La$_3$PtCu in C2/m, (010) face, 8.1 Å thick film by GGA-PBEsol => surface energy 1.09 J m-2
BaAgP in P63/mmc, (11-20) surface, 4.4 Å film by GGA-PBEsol => surface energy 0.78 J m-2
AgCuAu$_2$Sn$_2$ in Cmme, (010) face, 19.9 Å thick film by r2SCAN+D3(BJ)+SOC (remark: doubtful: it includes the strain energy of another functional's geometry) => surface energy 1.09 J m-2
CrIr in Cmmm, (100) surface, 8.6 Å film by r²SCAN (remark: doubtful) => surface energy 2.34 J m-2
Mg$_5$In in Amm2, (100) face, 9.7 Å thick film by DFT-LDA (remark: doubtful: it includes the strain energy of another functional's geometry) => surface energy 0.79 J m-2
YSc2Hf3N6 in C2/m, (010) surface, 14.4 Å film by r²SCAN => surface energy 3.13 J m-2
Ta$_2$Nb$_2$C$_3$ in R$\bar{3}$m, (11$\bar{2}$0) face, 7.8 Å thick film by HSE (remark: doubtful: it includes the strain energy of another functional's geometry) => surface energy 3.59 J m-2
Co$_4$InS$_8$ in F$\bar{4}$3m, (001) face, 14.4 Å thick film by GGA-PBEsol => surface energy 0.34 J m-2
NbRh in P21/m, (010) surface, 6.8 Å film by r²SCAN => surface energy 2.49 J m-2
Cd$_4$AsSe$_2$I in I$\bar{4}$2m, (100) face, 6.2 Å thick film by PET-OMat-S+D3(BJ) (machine-learned potential) => surface energy 0.44 J m-2
W$_7$Ag in Cmmm, (010) face, 8.9 Å thick film by r2SCAN+SOC (remark: doubtful: it includes the strain energy of another functional's geometry) => surface energy 3.09 J m-2
TaNb$_4$ in I4/m, (001) face, 9.8 Å thick film by PET-MAD-S 1.6 (machine-learned potential) => surface energy 2.56 J m-2